Simulation summary

## Cd6SeTe5 (space group P3m1)
HSE06@PBE results
computed lowest direct band-gap energy E_dir: 1.161 eV